Calculated properties

At the r2SCAN with HSE06 band edges level, crystalline HfNb in contact with amorphous ZrO$_2$, interfacial oxygen 7 nm⁻² (remark: a learned potential made the glass; doubtful) shows a hole barrier height of 4.367 eV.
At the r2SCAN with HSE06 band edges level, Co3Ni on amorphous HfO2 (remark: a learned potential made the glass; doubtful) shows a hole barrier height of 3.56 eV.
According to r2SCAN with HSE06 band edges, Tl3Nb on amorphous SiO2 (remark: a learned potential made the glass; doubtful) has a hole barrier height of 5.497 eV.
According to r2SCAN with hybrid band edges, 4H-SiC with an amorphous Mg$_{0.6}$Si$_{0.4}$O$_{1.2}$N$_{0.13}$ overlayer (remark: a learned potential made the glass) has a valence-band offset ΔE$_v$ (barrier for holes) of 1.77 eV.
At the r2SCAN with HSE06 band edges level, crystalline W$_3$Ni in contact with amorphous HfO$_2$, interfacial oxygen 7 nm⁻² (remark: a learned potential made the glass; doubtful) shows a hole barrier height of 3.489 eV.
At the r2SCAN+rVV10 with HSE06 band edges level, a Hf (0001) contact to ML BiOI (remark: this method failed a lab check: a barrier's change between two contacts, against spectra) shows a hole barrier height of 2.738 eV.
At the r2SCAN with hybrid band edges level, amorphous Al0.9Zn0.1O1.24N0.14 on 4H-SiC (remark: a learned potential made the glass) shows a valence-band offset ΔE$_v$ (barrier for holes) of 2.136 eV.
At the r2SCAN with hybrid band edges level, GaN with an amorphous Sc$_{0.8}$Ba$_{0.2}$O$_{1.4}$ overlayer (remark: a learned potential made the glass) shows a valence-band offset ΔE$_v$ (barrier for holes) of 0.641 eV.
According to r2SCAN with hybrid band edges, amorphous B0.7Ba0.3O1.35 on GaN (remark: a learned potential made the glass) has a valence-band offset ΔE$_v$ (barrier for holes) of 1.639 eV.
According to r2SCAN with HSE06 band edges, Au$_3$Ca in contact with amorphous Al$_2$O$_3$ (remark: a learned potential made the glass; doubtful) has a hole barrier height of 4.49 eV.
At the r2SCAN with HSE06 band edges level, AlPt in contact with amorphous HfO$_2$ (remark: a learned potential made the glass; doubtful) shows a hole barrier height of 3.748 eV.
At the r2SCAN with HSE06 band edges level, crystalline Tc$_3$Nb in contact with amorphous ZrO$_2$ (remark: a learned potential made the glass; doubtful) shows a hole barrier height of 3.886 eV.
According to r2SCAN with HSE06 band edges, crystalline RuZn in contact with amorphous Al$_2$O$_3$, interfacial oxygen 4.5 nm⁻² (remark: a learned potential made the glass; doubtful) has a hole barrier height of 3.159 eV.
At the r2SCAN with hybrid band edges level, GaN with an amorphous Al$_{0.6}$La$_{0.4}$O$_{0.91}$N$_{0.39}$ overlayer (remark: a learned potential made the glass) shows a valence-band offset ΔE$_v$ (barrier for holes) of -0.461 eV.
At the r2SCAN with HSE06 band edges level, crystalline Au3V on amorphous ZrO2 (remark: a learned potential made the glass; doubtful) shows a hole barrier height of 3.40 eV.
At the r2SCAN with dielectric-dependent hybrid r2SCAN band edges level, Si (100) with an amorphous Si$_3$N$_4$ overlayer (remark: this method missed its lab check) shows a valence-band offset ΔE$_v$ (barrier for holes) of 2.29 eV and an IPE threshold of 2.52 eV. In the lab, the interface of Si with Si3N4 (amorphous) shows a valence band offset of 2 eV (Si's edge is the higher, film, approximate).